First-principles data

Task: estimate the transition-state theory on r²SCAN+rVV10 result for the reaction O-H* + Ta(NtBu)(NMe2)3 → O-Ta(NHtBu)(NMe2)3* (Ta(NtBu)(NMe2)3 = (tert-butylimido)tris(dimethylamido)tantalum) on SiOCH, modeled as methylated amorphous SiO2 with 2.8 Si-CH3 and 1.4 OH per nm² (supercell area 1.45 nm², p_gas = 10 Pa) (remark: this method missed its lab check on sticking probabilities; one patch of a glass that a learned potential made; the product can fall back, so it assumes a further step that takes 1 s; the slab may have a lower form; with estimated vibrations).
Answer: common logarithm of the net per-site reaction rate in s⁻¹ at 150 °C, competition from other reactions ignored 3.1, common logarithm of the net per-site reaction rate in s⁻¹ at 250 °C, competition from other reactions ignored 0.2, common logarithm of the net per-site reaction rate in s⁻¹ at 350 °C, competition from other reactions ignored -2.7 and common logarithm of the net per-site reaction rate in s⁻¹ at 450 °C, competition from other reactions ignored -4.8

Task: estimate the r²SCAN result for the 70° asymmetric grain boundary (10 -6 -4 1)/(8 -6 -2 -9) containing H solute atoms in close-packed hexagonal Ru (lowest configuration found in the search, areal density 1.99 solute atoms/nm²).
Answer: closest H-Ru approach 1.82 Å, average Bader charge of the H solute atoms -0.23 e and mean Voronoi volume of the hydrogen solutes 10.4 Å³

Q: What does LAK on r²SCAN geometries give for an H atom (of a hydroxyl; nearest O at 0.990 and 1.77 Å; its O has Zn at 1.92 Å (which has 4 O), In at 2.18 Å (5 O)) at interstitial H (charge +1; as a hydroxyl; nearest metals Zn at 2.4 Å, In at 2.5 Å, Ga at 2.5 Å, Ga at 2.5 Å and Zn at 2.6 Å) in amorphous phase of In-Ga-Zn-O with 2:1:2 cation stoichiometry (remark: such values missed their lab check, which had only other elements; a learned potential made the glass)?
A: The ²H NMR quadrupolar coupling parameter C_Q is 0.214 MHz and the quadrupolar asymmetry is 0.02.

Task: estimate the rev-vdW-DF2//r²SCAN+rVV10 result for the reaction H(g) → H(surface) on H-covered Ni(100) at a coverage of 12.5 H atoms/nm², starting from the clean surface (0.96 nm² surface cell) (remark: r2SCAN+rVV10 missed its lab check; its electronic state is in doubt).
Answer: mean energy change of the reaction on going from zero to this coverage -2.95 eV

Q: What does r²SCAN+rVV10 give for a shorted capacitor of wurtzite GaN (0001) between N-ended TaN(111) electrodes (8 cation planes thick, rock-salt TaN strained to fit the film, abrupt single-domain model, at the interface that the polarization points toward) (remark: not checked against measurements; an electrode reconstructed)?
A: The areal number density of film Ga to electrode N contacts is 11.4 per nm², the closest Ga(film)···N(electrode) contact is 1.94 Å and the average Ga(film)–N(electrode) bond length is 1.94 Å.

Q: What does PW6B95-D3(BJ)//ωB97X-D3(BJ) give for an intermediate of the gas-phase protolysis NbCl5 + N2H4 → Nb(NH2NH)Cl4 + HCl (singlet, whose only reacting bonds are the old H-N and the new Nb-N) (remark: not checked against measurements)?
A: The enthalpy minus the summed enthalpies of the isolated reactants, all at 298 K is -24.4 kJ/mol.

Task: estimate the r²SCAN result for V_O in a TiN(001)/m-HfO2(010)/TiN(001) stack (at interface 2, 2.2 Å away from the last atomic plane of the electrode, bonded to 4×Hf and 1×Ti, 9.4×10¹³ cm⁻²) (remark: one site in one model).
Answer: number of electrons the electrode gains from the defect, from Bader analysis 0.18 and shortest Hf···Hf distance across the vacancy site 3.14 Å

Q: What does PBEsol give for the MnP-type NiSi(010) / 3.5 C atoms per nm² / MnP-type NiSi(010) junction (listed from the bottom up, close-packed rows parallel) (remark: the same calculation in r2SCAN missed its lab check; an idealized interface; the parted faces rebuild)?
A: The interface-stack work of separation, weakest plane is 3.65 J m-2.